AsS2 in C2, sheet, 3 layers | HSE06+D3 | mean electron mass: 0.95 m_e
Cd₄HgTe₅ in No. 119 | rev-vdW-DF2 | mean electron mass: 0.03 m_e
Cd₂SnSe₃S in No. 1 | HSE06 | mean electron mass: 0.17 m_e
CrInSe₃ in No. 36 | rev-vdW-DF2 | mean electron mass: 0.80 m_e
Na2Li2Ta3NbTe8 in Cm | PBEsol (remark: doubtful) | mean electron mass: 0.43 m_e
Ga₄Ta₃NbO₁₆ in No. 5 | r²SCAN | mean electron mass: 1.14 m_e
CdHg₂C₃N₆ in No. 12 | SCAN+rVV10 | mean electron mass: 0.64 m_e
BeZnS₂ in No. 33 | r2SCAN+D3(BJ) (remark: doubtful) | mean electron mass: 0.46 m_e